A neutral vacant Cu site in TaNb4Cu4Si4 [I4/m, No. 87] (26-atom cell, chemical potentials of the pure elements) was studied in r²SCAN, where its formation energy E_f equals 1.32 eV. Within PET-MAD-S 1.6+D3(BJ) (machine-learned potential), the (001) facet of KHgSe [C2/m, No. 12] (thickness t = 21.7 Å) is found to have a surface energy σ of 0.26 J/m^2. RuCo4Ni [Amm2, No. 38] was studied in PBEsol, where its formation enthalpy equals 0.08 eV atom⁻¹. The (001) surface of Hf2Ni3Cu4 [C2/m] (6.0 Å film) was studied in r²SCAN, where its work function φ equals 4.82 eV. A neutral vacant Co site in FeCo2S4 [I4_1/amd, No. 141] (28 atoms per supercell) was studied in r²SCAN+rVV10, where its DOS near E_F (about ±0.4 eV) equals 0.657 states/eV per atom. Zr replacing Cu in chalcopyrite CuGaSe2 (sublattice concentration 1/8) was studied in r²SCAN (remark: doubtful: the moment doesn't fit the electron count, so bands are partly filled on this k-mesh), where its net μ_spin per cell equals 2.259 μ_B and its largest local spin magnetic moment μ_spin equals 0.961 μ_B. Au replacing Zn in B2 YbZn [Pm-3m, No. 221] (sublattice concentration 1/16) was studied in r²SCAN (remark: doubtful), where its DOS near E_F (about ±0.4 eV) equals 4.396 states/eV per atom. Within r²SCAN, neutral Ti on the Pt site (next to 6 Ni, 2 Pt and 4 Ti) in Ti2Pt3Ni3 [Pmmm, No. 47] (32 atoms per supercell) is found to have an average outward breathing displacement of the defect's nearest neighbours of 0.015 Å and a maximum atomic displacement in the host lattice of 0.069 Å.